Simulation summary

Compound; Space group; Functional; Result
YRbCs2F6; P-1; DFT (r2SCAN); "NN Y–F separation 2.17 Å; NN Rb–F separation 2.72 Å; NN Cs–F separation 3.00 Å"
Zr2Cs3I9; P6_3/mmc; r2SCAN+rVV10; "NN Zr–I separation 2.89 Å; NN Cs–I separation 3.95 Å"
Rh3Zr2Sc; P4/mmm; DFT (r2SCAN); "NN Zr–Rh separation 2.81 Å; NN Sc–Rh separation 2.82 Å"
Al2ZnTi3; P4/mmm; DFT (r2SCAN); "NN Ti–Zn separation 2.79 Å; NN Al–Al separation 2.81 Å; NN Ti–Ti separation 2.81 Å"
Na4VS4; I-42m; r2SCAN+rVV10; "NN V–S separation 2.23 Å; NN Na–S separation 2.69 Å"
GaPt9Ti2; P4/mmm; DFT (r2SCAN); "NN Ti–Pt separation 2.71 Å; NN Pt–Pt separation 2.75 Å; NN Pt–Ga separation 2.77 Å"
V3Tl2CsF12; R-3m; r2SCAN+U; "NN V–F separation 1.89 Å; NN Tl–F separation 2.56 Å; NN Cs–F separation 2.91 Å"
Au5Ag2; C2/c; DFT (r2SCAN); "NN Ag–Au separation 2.89 Å; NN Au–Au separation 2.89 Å"